[LDA] NbW2Mo2 [I4mm, No. 107], neutral W vacancy (VW) (14-fold site), 25-atom simulation cell: density of electronic states g(E) within roughly 0.4 eV on either side of the Fermi level = 0.633 states/eV per atom
[revPBE] MgFeF4, (100)-cut slab, film thickness ca. 10 Å, Miller indices {110} in the underlying tetragonal lattice, H substitution at the outermost F positions: largest single-site spin moment (m_max) = 3.733 Bohr magnetons
[GGA-PBE] RbLuO2 [R-3m, No. 166], Hf at the Lu position (HfLu), x_Hf = 14.3%: theoretical largest gap near E_F = 3.468 eV, theoretical HOMO-LUMO gap = 0.000 eV
[RPBE] lonsdaleite germanium, (0001) surface, 6.7 Å film with H-terminated surfaces: theoretical energy band gap = 0.43 eV